First-principles data

PBEsol+DMFT run on Sc₆MnAs₂ (P-62m, hexagonal) finished: calculated energy band gap = 0.0 eV
DFT (LDA) run on Ti₂InN (R-3m, rhombohedral), Sn_{In} defect, 1 out of 7 finished: D(E) averaged from about 0.4 eV below to about 0.4 eV above E_F = 0.605 states/eV per atom
DFT-PBEsol run on CaCo₂BP (I4mm, tetragonal), Pd_{Co} defect, 1 out of 10 finished: energy of substitution = 0.7 eV
DFT-r2SCAN run on Li₂Cu₂TeO₆ (C2/m, monoclinic), Hg_{Li} defect, 1 out of 8 (remark: doubtful) finished: largest single-site spin moment (m_max) = 0.614 μ_B